Zr3AlN (Cmcm); r2SCAN; mean atomic volume: 17.5 A^3/atom
Ti3V2O11 (C2/c); r2SCAN+U; mean atomic volume: 10.3 A^3/atom
La$_{14}$Ti$_{12}$O$_{45}$ (P$\bar{3}$, No. 147); r2SCANh; mean atomic volume: 12.3 A^3/atom
LaTaO3(TeO3) (Pna21); r2SCAN; mean atomic volume: 14.1 A^3/atom